At the r2SCAN+rVV10 level, thiospinel MgCr<sub>2</sub>S<sub>4</sub> shows a maximum local magnetic moment of 2.79 Bohr magnetons and a μ<sub>0M</sub> of 0.54 T.

According to r²SCAN, orthorhombic lithium vanadium oxide (Li<sub>5</sub>V<sub>3</sub>O<sub>8</sub>) (F222, orthorhombic) has a maximum local magnetic moment of 1.11 Bohr magnetons, a μ<sub>0M</sub> of 0.17 T and an energetic preference for ferromagnetism over the lowest-lying alternative ordering of -16 meV per magnetic atom.

According to r²SCAN, Na7Pd3Pb5 (P31m) has a maximum local magnetic moment of 0.05 Bohr magnetons, a μ<sub>0M</sub> of 0.01 T, an unsigned degree of spin polarisation at E<sub>F</sub> of 4 % and an energetic preference for ferromagnetism over the lowest-lying alternative ordering of 0.7 meV per magnetic atom.

At the r²SCAN level, monoclinic lanthanum nickel scandium oxide (La<sub>2</sub>NiScO<sub>6</sub>) (P2<sub>1</sub>/c, monoclinic) (remark: the magnetic order is undecided) shows a maximum local magnetic moment of 0.84 Bohr magnetons, a μ<sub>0M</sub> of 0.00 T and an energetic preference for ferromagnetism over the lowest-lying alternative ordering of 0.0 meV per magnetic atom.

According to r2SCAN+rVV10, orthorhombic Mn-Fe-Be-Al compound Mn<sub>4</sub>Fe<sub>2</sub>BeAl (Pmm2, orthorhombic) has a maximum local magnetic moment of 3.33 Bohr magnetons, a μ<sub>0M</sub> of 0.00 T, an unsigned degree of spin polarisation at E<sub>F</sub> of 0.0 % and an energetic preference for ferromagnetism over the lowest-lying alternative ordering of -107 meV per magnetic atom.

At the PBE level, tetragonal CsMn<sub>2</sub>AsS (I4mm, tetragonal) shows a maximum local magnetic moment of 3.40 Bohr magnetons, a μ<sub>0M</sub> of 0.00 T and an energetic preference for ferromagnetism over the lowest-lying alternative ordering of -353 meV per magnetic atom.

At the r²SCAN level, orthorhombic LiEuBrCl<sub>2</sub> (Pnma, orthorhombic) (remark: the magnetic order is undecided) shows a maximum local magnetic moment of 6.88 Bohr magnetons, a μ<sub>0M</sub> of 0.68 T and an energetic preference for ferromagnetism over the lowest-lying alternative ordering of 0.0 meV per magnetic atom.

According to r2SCAN+U, monoclinic Cs<sub>5</sub>Co<sub>2</sub>O<sub>6</sub>(O<sub>2</sub>) (C2/m, monoclinic) (remark: the magnetic order is undecided) has a maximum local magnetic moment of 2.86 Bohr magnetons, a μ<sub>0M</sub> of 0.00 T and an energetic preference for ferromagnetism over the lowest-lying alternative ordering of -77 meV per magnetic atom.

At the r2SCAN+U level, rhombohedral Ba<sub>4</sub>Cr<sub>2</sub>WMoO<sub>12</sub> (R-3m, rhombohedral) shows a maximum local magnetic moment of 2.34 Bohr magnetons, a μ<sub>0M</sub> of 0.00 T and an energetic preference for ferromagnetism over the lowest-lying alternative ordering of -109 meV per magnetic atom.

According to r2SCAN+U, monoclinic calcium chromium vanadium oxide (Ca<sub>2</sub>CrVO<sub>6</sub>) (P2<sub>1</sub>/c, monoclinic) has a maximum local magnetic moment of 2.28 Bohr magnetons, a μ<sub>0M</sub> of 0.00 T and an energetic preference for ferromagnetism over the lowest-lying alternative ordering of -34 meV per magnetic atom.

At the PBE level, ZrTiGe (I4/mmm) shows a maximum local magnetic moment of 0.18 Bohr magnetons, a μ<sub>0M</sub> of 0.05 T, an unsigned degree of spin polarisation at E<sub>F</sub> of 3 % and an energetic preference for ferromagnetism over the lowest-lying alternative ordering of 0.0 meV per magnetic atom.

At the r²SCAN level, hexagonal Th-Mn-Ni compound ThMnNi<sub>4</sub> (P-62m, hexagonal) shows a maximum local magnetic moment of 3.62 Bohr magnetons, a μ<sub>0M</sub> of 0.64 T, an unsigned degree of spin polarisation at E<sub>F</sub> of 49 % and an energetic preference for ferromagnetism over the lowest-lying alternative ordering of 14 meV per magnetic atom.